Q: What does DD-RSH-CAM give for a silver-on-silicon substitution in silicon carbodiimide nitride (Si2CN4) (space group Aea2)?
A: The distance from the Ag atom to its nearest neighbour, C (charge +3) is 2.07 Å, the displacement of the Ag atom from the lattice site (charge +3) is 1.16 Å, the distance from the Ag atom to its nearest neighbour, C (charge +2) is 2.03 Å, the displacement of the Ag atom from the lattice site (charge +2) is 2.05 Å, the distance from the Ag atom to its nearest neighbour, C (charge +1) is 2.02 Å and the displacement of the Ag atom from the lattice site (charge +1) is 1.96 Å.